First-principles data

With HSE, we obtain for RbPdF3 [Pm-3m] a band gap by HSE06 of 3.61 eV.